{"compound": "α-calcium difluoride", "system": "calcium-site sodium (NaCa), charge state -1", "method": "r2SCAN meta-GGA", "remark": "such values missed their lab check, which had only other elements", "initial-state F 1s core-level shift (CLS) in binding energy vs. pristine bulk, mean over 8 atoms 2.4 Å from the defect centre [eV]": -0.93, "initial-state Ca 2p core-level shift (CLS) in binding energy vs. pristine bulk, mean over 7 atoms 3.8 Å from the defect centre [eV]": -0.54}